DFT results

* SiO2(101) (α-cristobalite, single SiOH: 4.9 nm⁻²), O atom (bonded to O and Si of the surface) of reacted atomic O (turned into HO2 (with OH from the slab, on Si)), 0.61 nm⁻² coverage: r²SCAN+rVV10 (remark: other products may be lower) bond distance r(O–O) to the surface 1.46 angstrom, O(adsorbate)-Si(surface) bond distance 1.66 angstrom, perpendicular height above the outermost heavy atom of the adsorbate-free substrate 0.1 angstrom
* second transition state in the aqueous cleavage of the Sn-O bond of Sn(OH)3-OSi(OH)3 (a cluster model of a silicate of Sn) by F⁻, 3 further explicit waters, etchant at 1 mol/L, a path on which the metal first binds the new group; at this point: 2 H transfers: ωB97M-V/SMD//B3LYP-D4 Wiberg bond index of the Sn–O bond to the leaving group 0.33, net atomic charge of the tin centre from intrinsic atomic orbitals 1.96 e, leaving O atom charge (IAO) -0.97 e
* Co_2 cluster on Si(111):H with each top-layer Si atom bonded to one H, putative global minimum, including any reaction with the surface: HSE06+D3(BJ)//r²SCAN+rVV10 (remark: the same calculation in r2SCAN+rVV10 missed its lab check; an atom lies within the surface; includes the cost of raising sunken adatoms to the surface; it reacts with the surface, and a lower structure may well be missing) Eb = [n E_adatom/slab − E_cluster/slab − (n − 1) E_slab]/n -0.30 eV
* polar orthorhombic (Pca21) Hf0.5Zr0.5O2 with La on 6.25% of the cation sites and compensating vacancies on 1.56% of the O sites, on a (111) polar-phase template at +1% epitaxial strain, in its own energetically favored orientation, one Hf15Zr15La2O63 quasirandom configuration: HSE06 on r²SCAN+rVV10 geometries (remark: not checked against measurements) energy relative to the polar orthorhombic Pca2_1 film 0.0 meV per formula unit
* initially bare amorphous InGaZnO4, after adsorbing 6.0 HF per nm², 1.16 nm² cell: r²SCAN+rVV10 (remark: a rebuilt layer, which a real surface needn't reach; one patch of a glass that a learned potential made) mean Bader charge before modification of surface Ga bonded to 1 F of the added atoms 1.90 e, mean net atomic charge (Bader) after modification, surface Ga with 1 added F neighbours 2.00 e, initial mean bond distance to back-bonded O neighbours, intact bonds, for surface Ga that takes up 1 added F 1.866 angstrom, mean Ga–O back-bond length after modification, intact back bonds of surface Ga bonded to 1 added F 1.920 angstrom
* H-atom loss on electron ionization of gaseous GeHBr3 (products: GeBr3⁺ + H + 2 e⁻): B2GP-PLYP-D3(BJ)//ωB97X-D3(BJ) (remark: not checked against measurements) thermodynamic threshold energy at 0 K 11.14 eV
* monoclinic hafnium oxide, lanthanum replacing hafnium, ground-state structure at each charge state q: DFT-r2SCAN (remark: not checked against measurements) relaxation volume in charge state -1 with the Fermi level at the valence band maximum 14.6 Å^3, defect relaxation volume in charge state -1 at EF = E_CBM 13.7 Å^3, biaxial strain coefficient of the formation energy ((001) plane, tensile strain positive) in charge state -1, Fermi energy at the valence-band maximum -287 meV/%, formation energy change per unit tensile strain under [100] uniaxial stress, q = -1, EF at the valence band maximum -118 meV/%
* hydrogenated amorphous silicon (a-Si:H) containing 10% hydrogen (H12Si108 supercell), one CO2 molecule, min.-energy site, 1 cell, d(center–nearest atom) = 2.8 Å in pristine glass, min. contact d(O···Si) = 2.87 Å: rev-vdW-DF2 on r²SCAN+rVV10 geometries (remark: not checked against measurements; a learned potential made the glass; for the intact gas, which may also react with the glass) gas insertion energy E_ins (w.r.t. the free gas, negative for binding) 0.57 eV